[transition-state theory on r2SCAN+rVV10] bare Cu(111) slab, reaction Ta(NMe2)5 → Ta(NMe2)4* + NMe2* (Ta(NMe2)5 = pentakis(dimethylamido)tantalum) at a full inhibitor layer of aniline (bound by aniline → C6H6N* + ½ H2; 5.4 per nm²), 1.48 nm² cell, gas at 10 Pa (remark: not checked against measurements; a higher saddle may lie on the way; a product has no bond to the surface, and might desorb; a surface atom is drawn up, over an unknown barrier; an unconfirmed saddle; with estimated vibrations): log10 of the rate constant of the reverse reaction in s⁻¹ at 250 °C = 10.3
[transition-state theory on rev-vdW-DF2//r2SCAN+rVV10] a-HfO2 (6.7 OH/nm²), reaction Hf(NEtMe)4 → HfC12H32N4(H)* (in which the surface's O-H bond parts, with what it took from the surface in brackets; Hf(NEtMe)4 = tetrakis(ethylmethylamido)hafnium) at a full inhibitor layer of bis(dimethylamino)dimethylsilane (bound by SiMe2(NMe2)2 + H* → SiC4H12N* + C2H7N; 1.7 per nm²), 1.19 nm² cell, gas at 10 Pa (remark: not checked against measurements; a product has no bond to the surface, and might desorb; one patch of a glass that a learned potential made; with estimated vibrations): log10 of the rate constant of the reverse reaction in s⁻¹ at 250 °C = 11.7
[transition-state theory on optB88-vdW//r2SCAN+rVV10] bare W(110) slab, reaction MoCl5 → MoCl5* (between the inhibitors) at a full inhibitor layer of FC6H4NH2 (bound by FC6H4NH2 → C6H5NF* + ½ H2; 2.7 per nm²), 1.48 nm² cell, gas at 10 Pa (remark: not checked against measurements; each molecule is taken to wait as the bound ion; from a constrained structure, not a true saddle; the inhibitors move aside, over an unknown barrier; the top may be a constrained point on the way into the layer; with estimated vibrations): log10 of the rate constant of the reverse reaction in s⁻¹ at 400 °C = -17.7, lg of the reactive collision probability at the surface at 400 °C = -9.6
[transition-state theory on rev-vdW-DF2//r2SCAN+rVV10] clean TiN(100), reaction TiI4 → TiI3* + I* at a full inhibitor layer of aniline (bound by aniline → C6H6N* + ½ H2; 4.5 per nm²), less one molecule per cell,, 1.78 nm² cell, gas at 10 Pa (remark: not checked against measurements; from a constrained structure, not a true saddle; the top may be a constrained point on the way into the layer; with estimated vibrations): log10 of the rate constant of the reverse reaction in s⁻¹ at 400 °C = 5.2
[transition-state theory on HSE06-D3(BJ)//r2SCAN+rVV10] Cu2O(100) with 5.6 bridging OH per nm² (a model of copper's native oxide), carrying the product of O-H* + Ru(dmpd)2 → O-Ru(dmpd)* + Hdmpd, reaction Ru(dmpd)* + H2 → RuH* + Hdmpd, 1.43 nm² cell, gas at 10 Pa (remark: not checked against measurements; a spin crossing wasn't calculated; the precursor's own reaction is doubtful; the reference surface relaxed to a lower form): log10 of the rate constant of the reverse reaction in s⁻¹ at 250 °C = 10.9
[transition-state theory on rev-vdW-DF2//r2SCAN+rVV10] bare Ru(10-10) slab, reaction MoO2Cl2 → MoO2Cl* + Cl* at a full inhibitor layer of (dimethylamino)trimethylsilane (bound by SiMe3(NMe2) → SiC5H14N* + ½ H2; 2.2 per nm²), less one molecule per cell,, 0.92 nm² cell, gas at 10 Pa (remark: not checked against measurements; its electronic state is in doubt; r2SCAN+rVV10's magnetism here may be an artefact; with estimated vibrations): log10 of the rate constant of the reverse reaction in s⁻¹ at 400 °C = 9.6, log10 of the forward rate per site in s⁻¹ at 400 °C, ignoring the reverse reaction = 4.2
[transition-state theory on optB88-vdW//r2SCAN+rVV10] bare Mo(110), reaction C8H17S* + H2 → OctSH + H* at a full inhibitor layer of 1-octanethiol (bound by OctSH → C8H17S* + ½ H2; 5.9 per nm²), 1.54 nm² cell, gas at 10 Pa (remark: r2SCAN+rVV10 missed its lab check on layers' densities and losses; a higher saddle may lie on the way): log10 of the rate constant of the reverse reaction in s⁻¹ at 250 °C = 8.2, lg of the reactive collision probability at the surface at 250 °C = -24.8
[transition-state theory on optB88-vdW//r2SCAN+rVV10] clean amorphous Al2O3, reaction [C6H5N]H* + Ru(EtCp)2 → [C6H5N]Ru(EtCp)* + EtCpH (Ru(EtCp)2 = bis(ethylcyclopentadienyl)ruthenium) at a full inhibitor layer of aniline (bound by aniline → C6H6N* + H*; 2.7 per nm²), less one molecule per cell,, 1.11 nm² cell, gas at 10 Pa (remark: not checked against measurements; one patch of a glass that a learned potential made; with estimated vibrations): log10 of the rate constant of the reverse reaction in s⁻¹ at 250 °C = 0.3, Arrhenius desorption energy E_des of the gaseous product, T = 250 °C = 0.83 eV, log10[k_des(product) (s⁻¹)] at 250 °C = 9.9, lg of the reactive collision probability at the surface at 250 °C = -24.8
[transition-state theory on rev-vdW-DF2//r2SCAN+rVV10] bare cubic TaN(100), distorted, reaction C4H12NSi* → CH3* + C3H9NSi* at a full inhibitor layer of bis(dimethylamino)dimethylsilane (bound by SiMe2(NMe2)2 → SiC4H12N* + C2H6N*; 1.3 per nm²), 1.54 nm² cell (remark: r2SCAN+rVV10 missed its lab check on layers' densities and losses; a structure isn't fully relaxed; its electronic state is in doubt; the ideal slab's distortion is peculiar to this cell; the products may lie far above their lowest places; with estimated vibrations): log10 of the rate constant of the reverse reaction in s⁻¹ at 250 °C = 3.5
[transition-state theory on rev-vdW-DF2//r2SCAN+rVV10] amorphous Si3N4 with 4.3 NH2 and 4.3 NH per nm², carrying the product of N-H* + CoCp2 → N-Co(C5H5)* + CpH, reaction Co(C5H5)* + H2 → CoH(C5H5)* + H* (with that H on an atom that held the fragment), 1.16 nm² cell, gas at 10 Pa (remark: not checked against measurements; its edge-sharing tetrahedra may be unusually reactive; one patch of a glass that a learned potential made; the precursor's own reaction is doubtful; the reference surface relaxed to a lower form; the slab has a lower form): log10 of the rate constant of the reverse reaction in s⁻¹ at 250 °C = 4.9
[transition-state theory on r2SCAN+rVV10] bare C54-phase TiSi2(001), reaction C5H4N* + H2O → pyridine + OH* at a full inhibitor layer of pyridine (bound by pyridine → C5H4N* + H*; 3.8 per nm²), 1.57 nm² cell, gas at 10 Pa (remark: this method missed its lab check on layers' densities and losses; other bonds change too; the slab has a lower form): log10 of the rate constant of the reverse reaction in s⁻¹ at 250 °C = -5.0, Arrhenius desorption energy E_des of the gaseous product, T = 250 °C = 1.38 eV, log10(ν_des / s⁻¹) of the gaseous product at 250 °C = 17.1, log10[k_des(product) (s⁻¹)] at 250 °C = 3.8
[transition-state theory on optB88-vdW//r2SCAN+rVV10] Ru(0001) surface covered by disordered RuO2 with 3.8 OH/nm² (Ru native-oxide model), reaction [C4H9S]* + MoCl5 → Cl* + [C4H9S]MoCl4 at a full inhibitor layer of butanethiol (bound by BuSH + OH* → C4H9S* + H2O; 3.8 per nm²), 1.57 nm² cell, gas at 10 Pa (remark: not checked against measurements; an unconfirmed saddle; its electronic state is in doubt; one patch of a glass that a learned potential made; with estimated vibrations): log10 of the rate constant of the reverse reaction in s⁻¹ at 400 °C = 10.0, lg of the reactive collision probability at the surface at 400 °C = -1.7